DFT results

We ran r²SCAN with semicore states on an O atom (bonded to 4 In at 2.09 to 2.33 Å) in amorphous In-Zn oxide (In:Zn = 1:1) (defect-free, quenched sample 5) (remark: such values missed their lab check; a learned potential made the glass) and found that its electric quadrupole coupling constant C_Q of the O-17 nucleus is -3.33 MHz.
We ran optB88-vdW//rev-vdW-DF2 on cleavage of SiH$_3$N(CH$_3$)$_2$* into SiH$_2$N(CH$_3$)$_2$* and H* on CsCl-structured RuSi(110) with Ru/Si termination and 12.3 preadsorbed F per nm² (supercell area of 0.97 nm²) (remark: the same calculation in rev-vdW-DF2 missed its lab check on clean surfaces' barriers; the layer has a lower arrangement that the search missed; the surface itself rearranges; counts from the reactant's rearranged layer; may include a further rebuilding of the surface) and found that its change in transition-state energy from the clean surface, with both energies relative to the gas is 0.92 eV.